First-principles data

| Crystal | System | Method | Remark | Result |
|---|---|---|---|---|
| GaN(0001), with three Cl for every four top Ga atoms | etch step *GaCl2 + HF(g) → *GaCl2-F + H (on 1 N) (HF splitting its H-F bond), 1.05 nm² surface cell | ωB97M-V//r2SCAN+rVV10 | not checked against measurements; the polar slab has an unscreened field | E_ads of the reactant prior to reaction (more negative = stronger binding) -0.43 eV |
| Sn-for-Cu substitution at the (101)[010] symmetric tilt grain boundary in the θ phase CuAl2 | 0.92 nm² per solute atom | RPBE | not checked against measurements; a lower structure of the clean boundary exists | solute-induced change in the work of separation per solute atom in the Rice-Wang model, lowest-energy site on either fracture surface (negative = embrittling) -1.55 eV |
| elementary step CH3C(CH2)CH3* + * → CH3C(CH2)CH2* + H* on Mo(321) | - | optB88-vdW//rev-vdW-DF2 | the same calculation in rev-vdW-DF2 missed its lab check | activation barrier relative to the adsorbed reactant 0.33 eV; apparent activation energy relative to the gas-phase reactant -1.34 eV |
| gas-phase dissociative ionization e⁻ + SbH2Me → SbH2 + CH3⁺ + 2 e⁻ | - | ωB97M-V//ωB97X-D3(BJ) | not checked against measurements | thermochemical threshold at 0 K 12.12 eV |
| gas-phase dissociative ionization e⁻ + HfH(vinyl)3 → Hf(vinyl)3⁺ + H + 2 e⁻ | - | r2SCAN-D4//ωB97X-D3(BJ) | not checked against measurements | thermochemical threshold at 0 K 8.90 eV |
| the reaction CH3CCHC(CH2)O* → CH3CCHCCH2* + O* on Co/Si-terminated CoSi(100) | - | optB88-vdW//rev-vdW-DF2 | the same calculation in rev-vdW-DF2 missed its lab check | activation barrier relative to the adsorbed reactant 0.91 eV |
| third intermediate in the aqueous cleavage of the Ta-O bond of TaO(OH)2-OTaO(OH)2 (a cluster model of Ta2O5) by HF2⁻ | 3 further explicit waters, etchant at 1 mol/L, a path on which the metal first binds the new group; at this point: with the bond whole and a new group other than water on the metal | ωB97M-V/SMD//B3LYP-D4 | - | Wiberg bond index of the Ta–O bond to the leaving group 0.46; central Ta atomic charge (IAO) 2.06 e; net atomic charge of the leaving O from IAO population analysis -0.82 e |
| amorphous Si3N4 surface bearing 4.3 fluorine atoms and 4.3 NH groups per square nanometer | etch step (*N)SiF3 + H(g) → *N• + SiHF3(g) (H• breaking the last Si-N back bond, from the Si side; once the site has reacted with 2 HF), at a site with one Si that starts bonded to F at 1.57, F at 1.58, F at 1.58 and N at 1.67 Å, whose 1.67 Å bond breaks, 1.16 nm² cell | RPBE//r2SCAN+rVV10 | r2SCAN+rVV10 missed its lab check on barriers; its edge-sharing tetrahedra may be unusually reactive; no saddle was found; one patch of a glass that a learned potential made; one site of one small amorphous model; semilocal DFT tends to lower or remove radicals' barriers; the surface is metastable, as it has a lower form | activation energy from the adsorbed state 0.30 eV; effective activation energy Ea,eff (largest rise from any state to any subsequent state, desorption included) 0.39 eV |
| a-SiO2 slab with 4.1 surface OH per nm² | reaction O-[C3H9Si]* + MoO2Cl2 → O-MoOCl2(O[C3H9Si])* at a full inhibitor layer of (diethylamino)trimethylsilane (bound by SiMe3(NEt2) + H* → SiC3H9* + C4H11N; 2.8 per nm²), lateral cell area 1.45 nm², under 10 Pa of gas | transition-state theory on rev-vdW-DF2//r2SCAN+rVV10 | not checked against measurements; one patch of a glass that a learned potential made; the product can fall back, so it assumes a further step that takes 1 s; the slab has a lower form; with estimated vibrations | log10 of the site-normalised net rate (s⁻¹) at 250 °C, parallel reactions not considered -14.3; log10 of the site-normalised net rate (s⁻¹) at 400 °C, parallel reactions not considered -14.4; log10 of the site-normalised net rate (s⁻¹) at 550 °C, parallel reactions not considered -14.4 |
| elementary step CH3C(C)O* + * → CH3CC* + O* on Cu(111) | - | rev-vdW-DF2 | not checked against measurements | reaction energy relative to isolated adsorbed species, without coadsorbate interactions 0.29 eV |
| aqueous conversion of [Ti(HCO3)(OH)3(H2O)2] (distorted octahedral, singlet, ligand bound by 1 O, protonated at O) to [TiO(HCO3)(OH)(H2O)2] (square pyramidal, singlet, ligand bound by 1 O, protonated at O) | balanced by liquid water; ligand, in any protonation state: carbonate | PBE0-D3(BJ)/SMD//B3LYP-D4 with no outer waters | not checked against measurements | standard Gibbs energy change at 25 °C 8.2 kJ/mol |
| am-InGaZnO4 | In atom (neighbours O at 2.05, 2.11, 2.22, 2.25, 2.27 and 2.61 Å; nearest metal Zn at 3.04 Å; 2.66 Å from the defect) at interstitial H (charge +1; as a hydroxyl; nearest metals Ga at 2.4 Å, In at 2.5 Å, In at 2.7 Å, In at 2.9 Å and In at 3.0 Å) | LAK on r2SCAN geometries | such values missed their lab check, which had only other elements; a learned potential made the glass | C_Q(¹¹⁵In) -337 MHz; EFG tensor asymmetry 0.13 |